crystal; space group; case; theory; remark; result; expt.
TiZrHfPb₃O₉; P3m1; +2% biaxial strain parallel to (0001); GGA-PBE; -; calculated E_g (direct) 2.722 eV; -
calcium strontium titanium oxide (CaSrTi₂O₆); P4mm; -; r²SCAN; -; directional harmonic mean hole mass ⟨1/m_h*⟩⁻¹ 1.362 m_e; -
AlAsO₄ (aluminum arsenate); P3₁21; +2% biaxial strain parallel to (0001); GGA-PBE; -; "unit-cell edge length a 5.240 Å; unit-cell parameter c 11.38 Å; theoretical density 3.055 g/cc; ⟨d_NN⟩ 1.721 Å; minimum first-shell coordination distance d_min of As 1.708 Å; maximum first-shell bond length around arsenic 1.712 Å"; "unstrained AlAsO4 (alarsite, P3121): density = 3.32 g/cm³; unstrained AlAsO4 (quartz type (C8), P3121): a = 5.04 Å"
Pb₄SnSeTe₄; R3m; -; LDA; -; ΔH_f -0.41 eV atom⁻¹; -
beryllium bismuth iodide (Be₂BiI); P3m1; -; PET-OMat-S+D3(BJ) (machine-learned potential); -; bulk modulus 25 GPa; -
NaKHI; P4mm; -; GGA-PBE; -; "elastic tensor component C33 23.95 GPa; elastic tensor component C44 1.05 GPa; VRH Poisson's ratio 0.348"; -
mercury nickel fluoride (HgNiF₄); P2₁/c; -; PBE+U; -; "unit-cell edge length a 6.156 Å; b 5.090 Å; unit-cell parameter c 11.14 Å; β angle of the conventional unit cell 98.10 degrees"; -
ordered CdS₀.₅Se₀.₅; P4/mmm; initialized in orthorhombic Pmm2; PET-OMat-S (machine-learned potential); -; volume 22.3 Å^3/atom; -
Ga₂PBr; R3m; -; PBEsol+D3; -; volume 25.2 Å^3/atom; -
ordered ZnS₀.₇₅Se₀.₂₅; P3m1; -; GGA-PBEsol; -; volume 20.0 Å^3/atom; -
Ga2AlP3; Cmc21; +1.6% biaxial strain in the (100) plane; GFN1-xTB (tight binding); -; "energy difference ΔE with respect to the unstrained lattice 4.925 meV/atom; half-trace of the in-plane stress tensor (compression negative) 2.206 GPa"; -
CuGaS₂ (copper gallium sulfide); P3m1; +2% biaxial strain parallel to (101̄0); PET-OMAD-S (machine-learned potential); -; "energy difference ΔE with respect to the unstrained lattice 5.616 meV/atom; half-trace of the in-plane stress tensor (compression negative) 2.407 GPa"; -
cubic lead titanate; -; -; GGA-PBE; -; calculated E_gap 1.66 eV; -
La2CoTiO6; Fm-3m; -; MACE-MPA-0 (machine-learned potential); not the ground state; volume 12.3 Å^3/atom; -
WNbS₃Se; P3m1; -; PBE+D3(BJ); -; ΔH_f -0.95 eV atom⁻¹; -
LiAgFeTe2; C2/m; at 3 GPa; GGA-PBEsol; not the ground state; volume 23.4 Å^3/atom; -